DFT results

r2SCAN meta-GGA predicts that the 11 non-hydroxyl O atoms (those within 4 Å of the defect) at interstitial H (charge +1; as a hydroxyl; nearest metals Zn at 2.4 Å, Zn at 2.4 Å, Zn at 2.6 Å, Zn at 2.6 Å and In at 2.7 Å) in amorphous InZnO_x (In/Zn = 1/5) (remark: not checked against measurements; a learned potential made the glass; without the cell's charged background, about 0.2 eV higher per unit of positive charge) has a mean initial-state ΔE_B(O 1s) relative to the same atoms with no defect of 0.08 eV.

r2SCAN meta-GGA predicts that the 12 O atoms (those within 4 Å of the defect) at interstitial H (charge -1; as H on metal; nearest metals Zn at 1.7 Å, Zn at 1.8 Å, Zn at 2.8 Å, Zn at 3.3 Å and Zn at 3.4 Å) in amorphous GaZnO_x (Ga/Zn = 1/5) (remark: not checked against measurements; a learned potential made the glass; usually not the lowest form at this charge; without the cell's charged background, about 0.2 eV higher per unit of positive charge) has a mean initial-state ΔE_B(O 1s) relative to the same atoms with no defect of -0.18 eV.

r2SCAN meta-GGA gives the 96 O atoms in amorphous InZnO_x (In/Zn = 2/1) (pristine structure from quench run 6) (remark: not checked against measurements; a learned potential made the glass) an average initial-state chemical shift in O 1s binding energy for the 10 atoms coordinated to 2 In and 1 Zn, with respect to the mean over all oxygen atoms of -0.28 eV, an average initial-state chemical shift in O 1s binding energy for the 14 atoms coordinated to 2 In and 2 Zn, with respect to the mean over all oxygen atoms of 0.01 eV, an average initial-state O 1s binding energy shift of the 9 atoms coordinated by 3 In, relative to the average over all O atoms of -0.24 eV, an average initial-state chemical shift in O 1s binding energy for the 35 atoms coordinated to 3 In and 1 Zn, with respect to the mean over all oxygen atoms of 0.10 eV, an average initial-state O 1s binding energy shift of the 19 atoms coordinated by 4 In, relative to the average over all O atoms of 0.12 eV and an average initial-state chemical shift in O 1s binding energy for the 6 atoms coordinated to 1 In and 3 Zn, with respect to the mean over all oxygen atoms of -0.11 eV.

r2SCAN meta-GGA gives the 17 O atoms (those within 4 Å of the defect) at an O vacancy holding two H (charge 0; as two H on metals; the missing O was bonded to 3 Ga; nearest metals Ga at 2.1 Å, Ga at 2.3 Å, Ga at 2.9 Å, Zn at 3.0 Å and Ga at 3.2 Å) in amorphous In-Ga-Zn oxide (In:Ga:Zn = 1:4:1) (remark: not checked against measurements; a learned potential made the glass; includes a lasting rearrangement of the glass) a mean initial-state ΔE_B(O 1s) relative to the same atoms with no defect of -0.01 eV.

r2SCAN meta-GGA gives the 14 O atoms (those within 4 Å of the defect) at an O vacancy holding one H (charge +1; as H on metal; the missing O was bonded to 2 In and 2 Zn; nearest metals Zn at 1.7 Å, Zn at 1.8 Å, In at 2.5 Å, In at 2.7 Å and Zn at 3.6 Å) in amorphous In-Ga-Zn-O (In:Ga:Zn = 3:1:1) (remark: not checked against measurements; a learned potential made the glass; without the cell's charged background, about 0.2 eV higher per unit of positive charge) a mean initial-state ΔE_B(O 1s) relative to the same atoms with no defect of 0.14 eV.

r2SCAN meta-GGA predicts that the 14 O atoms (those within 4 Å of the defect) at an O vacancy (charge 0; the missing O was bonded to 3 In; nearest metals In at 1.9 Å, In at 2.0 Å, In at 2.6 Å, Ga at 2.7 Å and Ga at 3.2 Å) in amorphous In-Ga-Zn-O (In:Ga:Zn = 2:1:3) (remark: not checked against measurements; a learned potential made the glass) has a mean initial-state ΔE_B(O 1s) relative to the same atoms with no defect of 0.03 eV.

r2SCAN meta-GGA gives the 12 O atoms (those within 4 Å of the defect) at an O vacancy holding one H (charge +1; as H on metal; the missing O was bonded to 3 In; nearest metals In at 2.1 Å, In at 2.3 Å, In at 2.5 Å, In at 3.1 Å and In at 3.2 Å) in amorphous In-Ga-Zn oxide (In:Ga:Zn = 4:1:1) (remark: not checked against measurements; a learned potential made the glass; without the cell's charged background, about 0.2 eV higher per unit of positive charge) a mean initial-state ΔE_B(O 1s) relative to the same atoms with no defect of 0.12 eV.

r2SCAN meta-GGA predicts that the 13 O atoms (those within 4 Å of the defect) at interstitial H (charge -1; as H on metal; nearest metals Ga at 1.7 Å, Ga at 1.9 Å, In at 3.3 Å, Ga at 3.4 Å and Ga at 3.4 Å) in amorphous InGaO_x (In/Ga = 1/2) (remark: not checked against measurements; a learned potential made the glass; usually not the lowest form at this charge; without the cell's charged background, about 0.2 eV higher per unit of positive charge) has a mean initial-state ΔE_B(O 1s) relative to the same atoms with no defect of -0.19 eV.